{"compound": "initially clean Ir(111) after adsorption of 15.7 F atoms per nm²", "system": "surface area of 0.76 nm² per cell", "method": "RPBE//r2SCAN+rVV10", "remark": "r2SCAN+rVV10 missed its lab check on level shifts", "Φ [eV]": 8.29, "modification-induced work function change, ΔΦ [eV]": 2.93}
{"compound": "RuAl", "space_group": "Pm-3m", "system": "free-standing 1.81 nm thick (111) film, 21 atomic layers, both faces Al-terminated", "method": "RPBE on rescaled r2SCAN geometries", "remark": "this method missed its lab check on elements' work functions", "work function Φ [eV]": 4.37}
{"compound": "initially clean Ni(100) after adsorption of 4.2 S atoms per nm²", "system": "surface area of 0.96 nm² per cell", "method": "rev-vdW-DF2//r2SCAN+rVV10", "remark": "its electronic state is in doubt; r2SCAN+rVV10 missed its lab check on level shifts", "Φ [eV]": 5.38, "modification-induced work function change, ΔΦ [eV]": 0.19}
{"compound": "TiSi2", "space_group": "Fddd", "system": "free-standing 0.95 nm diameter [100] nanowire, with a the shortest axis and c the longest, 24 atoms per repeat, as Ti8Si16", "method": "r2SCAN", "remark": "this method missed its lab check on elements' work functions; partly reconstructed from the ideal cut; magnetic here, unlike the bulk, perhaps spuriously", "work function Φ [eV]": 4.10}
{"compound": "layer of adsorbed NO on Si-terminated hexagonal MoSi₂(101̄1)", "system": "in-plane cell area 1.07 nm²", "method": "rev-vdW-DF2", "work function at a coverage of 1.9 per nm² [eV]": 5.28, "mean atoms-in-molecules (Bader) net charge per adsorbate at 1.9 per square nanometre [e]": -2.05, "work function at a coverage of 2.8 per nm² [eV]": 5.32, "mean atoms-in-molecules (Bader) net charge per adsorbate at 2.8 per square nanometre [e]": -2.12}
{"compound": "cubic-phase TaN (100) surface, bare before adsorption, with 10.4 × 10¹⁴ O atoms/cm² adsorbed", "system": "surface area of 0.77 nm² per cell", "method": "r2SCAN+rVV10", "remark": "a rebuilt layer, which a real surface needn't reach; r2SCAN+rVV10's magnetism here may be an artefact; the slab may be too thin; the starting surface has a lower form", "Φ [eV]": 5.13, "modification-induced work function change, ΔΦ [eV]": 2.01}
{"compound": "acac overlayer on the mixed Al/Sc termination of Al₃Sc(111)", "system": "2.03 nm² cell, acac: acetylacetonate", "method": "rev-vdW-DF2", "remark": "the surface itself rearranges; at best metastable in rev-vdW-DF2; may be far too high, as forms that rebuild the surface were set aside", "work function at a coverage of 4.4 per nm² [eV]": 2.73}
{"compound": "AlIr", "space_group": "Pm3̄m, cubic", "system": "free-standing 0.45 nm thick (100) film, atomic layers: 3, termination: Al on both faces", "method": "RPBE on rescaled r2SCAN geometries", "remark": "this method missed its lab check on elements' work functions", "work function Φ [eV]": 4.30}